K2AuLiTe2 (No. 12)
functional: PBEsol+D3(BJ)
E_form: -0.7 eV atom⁻¹

KRb5Cu2Br4 (No. 12)
functional: r2SCAN+SOC
computed band gap E_g: 2.5 eV

MgZnSSe (No. 160)
functional: LDA
E_form: -1.0 eV atom⁻¹

K2ZnSnSe4 (No. 121)
functional: r²SCAN
computed band gap E_g: 2.2 eV

Cs2YBiS4 (P2/m)
functional: HSE06
computed minimum direct band gap: 3.000 eV

Al4InGaN2 (P-6m2)
functional: LDA
DOS near E_F (about ±0.2 eV): 0.190 states/eV per atom

L21 GdAg2In, +6.75% shear, axes [110] and [001]
functional: PET-OMat-S (machine-learned potential)
ΔE vs. the undeformed cell: 10.59 meV atom⁻¹
τ_shear: 2.360 GPa

SrAg4 (No. 139)
functional: PBEsol+SOC
computed band gap E_g: 0.0 eV

Ir2Co7Ni (No. 156)
functional: PET-OMat-S (machine-learned potential)
volume per atom: 12 Å³/atom

AgScInAl (No. 47), uniaxial [010] strain of -1.5%
functional: SCAN+rVV10
DOS near E_F (about ±0.2 eV): 0.473 states/eV per atom
average band velocity magnitude at E_F: 6.725 10⁵ m/s
ΔE vs. the undeformed cell: 1.687 meV atom⁻¹
axial stress under uniaxial loading (tensile positive): -1.572 GPa

Cs2SnF2Br2Cl2 (No. 69)
functional: r²SCAN
volume per atom: 31 Å³/atom

Cd7STe6 (No. 119)
functional: r²SCAN
E_form: -0.6 eV atom⁻¹

C18H14O2Se2 (No. 2), -0.75% equibiaxial strain in (010)
functional: r2SCAN+D3(BJ)
unit-cell parameter a: 3.834 Å
b-axis length: 10.07 Å
c: 10.71 Å
density ρ: 1.845 g/cm3
avg. NN distance r_NN: 1.174 Å
shortest C nearest-neighbour distance: 1.083 Å

NaCdBr3 (R-3)
functional: r²SCAN
min. optical phonon freq. at Γ (imag. as negative): 49.92 cm⁻¹

In2Al5P5Sb2 (No. 160)
functional: GGA-PBEsol
E_form: -0.3 eV atom⁻¹

VTi4S6Se4 (No. 156)
functional: r2SCAN+rVV10
magnetization M: 0.1 μB/atom

Pt3Cu3Ga2 (No. 47), in the Ag3Cu3Ga2 lattice
functional: r²SCAN
computed band gap E_g: 0.0 eV

MnPt2Co3 (No. 12), uniaxial [010] strain of +1.5%
functional: PET-OMat-S (machine-learned potential)
ΔE vs. the undeformed cell: 1.692 meV atom⁻¹
axial stress under uniaxial loading (tensile positive): 3.025 GPa

Ni2BiCuIn8 (P422)
functional: r²SCAN
volume per atom: 22 Å³/atom

Cd3Hg3Se5Te (No. 156)
functional: MACE-MPA-0 (machine-learned potential)
elastic stiffness coefficient c44: 11.66 GPa
Poisson's ratio ν_H in the Hill approximation: 0.345
longitudinal sound velocity v_l (polycrystalline): 2.964 km/s
aggregate shear-wave velocity V_S: 1.441 km/s
Debye characteristic temperature from elastic data: 152.3 K

Rb2MoBr5I (No. 107)
functional: r²SCAN
unit-cell parameter a: 7.464 Å
c: 11.29 Å
density ρ: 4.190 g/cm3
avg. NN distance r_NN: 2.837 Å

Ba3Ga2Ge2 (No. 71), -2.4% equibiaxial strain in (001)
functional: MACE-MPA-0 (machine-learned potential)
volume per atom: 30 Å³/atom

C8H18N4O6 (P21/c), at 0.5 GPa
functional: r2SCAN+D3(BJ)
longest H–neighbour distance in the first coordination sphere: 1.093 Å
ΔV/V_0: -3.132 %

YPd2Al3 (No. 191)
functional: RPA@r2SCAN
E_form: -0.9 eV atom⁻¹